Compound & Space group & Case & Functional & Remark & Formation energy [eV] \\
\hline
Fe5Al2 & R-3m & neutral Fe vacancy (site 2 of 3), 28-atom cell, Fe-rich & DFT-HSE06 & doubtful: it includes the strain energy of another functional's geometry & 1.1 \\
GeLu2O7Si & No. 8 & neutral missing O atom (site 1 of 5), pure-element reservoirs, 33-atom supercell & DFT-r2SCAN & - & 4.2 \\
ordered InP0.25As0.75 & No. 31 & neutral As antisite on the P site, pure-element reservoirs, 32-atom supercell & DFT (LDA) & doubtful: it includes the strain energy of another functional's geometry & -0.1 \\
BiSbSc2Ti2 & No. 107 & neutral Sb antisite on the Ti site, pure-element reservoirs, 30-atom supercell & MACE-MPA-0 (machine-learned potential) & - & 0.7 \\
Al3Pu & No. 221 & neutral missing Al atom, supercell of 32 atoms, under plutonium-rich conditions & DFT-r2SCAN & not the ground state; doubtful: it includes the strain energy of another functional's geometry & 0.6 \\
Au4Ba8Rh & No. 166 & neutral Rh antisite on the Au site (site 1 of 2), pure-element reservoirs, 26-atom supercell & DFT-HSE06 & doubtful: it includes the strain energy of another functional's geometry & 1.4 \\
ordered In0.75Ga0.25Sb & No. 115 & neutral native Sb interstitial, pure-element reservoirs, 32-atom supercell & DFT-PBEsol & doubtful & 1.8 \\
N2Sc3Sn & No. 194 & neutral native Sn interstitial, pure-element reservoirs, 36-atom supercell & r2SCAN+SOC & - & 6.0 \\
AuBiIn & No. 156 & neutral native Au interstitial, pure-element reservoirs, 36-atom supercell & MACE-MPA-0 (machine-learned potential) & - & 0.5 \\
Cd3Zn4S4Se3 & R3m & neutral O interstitial, 42-atom cell, from the pure elements & MACE-MPA-0 (machine-learned potential) & - & 0.0 \\
As2Pd8Pt & No. 2 & neutral missing As atom, pure-element reservoirs, 33-atom supercell & PET-OMat-S (machine-learned potential) & - & 2.1 \\
Y2AgZn4Al3 & P-4m2 & neutral Al vacancy (4-fold site), 30-atom cell, from the pure elements & DFT-PBEsol & doubtful & 1.4 \\